First-principles data

Compound; System; Theory; Remark; Result
hydroxylated β-Ga2O3(010) (5.8 terminal OH/nm², 5.8 bridging OH/nm²); "N atom (in H3N2; bonded to 2 H and N; accepting an H bond from O, donating an H bond to O) of the adsorbed product of the step OH* + N2H4 → NHNH2* + H2O, surface coverage 0.73 nm⁻²"; r2SCAN+rVV10; the product may have lower forms; "minimum bond distance r_min(N–H) 1.01 angstrom; distance from N to its farthest bonded H neighbor 1.02 angstrom; nitrogen–nitrogen bond length 1.46 angstrom; hydrogen-bond distance to the H of the donor O–H group 2.33 angstrom; H···O distance as donor D in D–H···O 2.21 angstrom; Δz above the uppermost heavy atom of the adsorbate-free surface 0.9 angstrom"
aminated monoclinic HfO2(001) slab with 3.8 NH2 and 3.8 OH per nm², both in bridge sites; "surface N atom (bonded to 2 H and Hf, and to C of the adsorbate; 0.7 Å above the adsorbate-free surface's top heavy atom) beside intact adsorbed hexafluoroacetylacetone (enol), surface coverage 0.95 nm⁻²"; r2SCAN+rVV10; "the surface is metastable, as it has a lower form; at best metastable, as a reacted form is lower; a bond of the surface opens"; "minimum bond distance r_min(N–H) 1.01 angstrom; distance from N to its farthest bonded H neighbor 1.02 angstrom; N-Hf bond distance 2.44 angstrom; substrate–adsorbate bond distance d(N–C) 1.50 angstrom"